Formula & Symmetry & Theory & Remark & Highest Γ-point phonon frequency [cm^-1] \\
\hline
PbHgSTe & I-4m2 & SevenNet-l3i5 (machine-learned potential) & without LO-TO splitting & 137 \\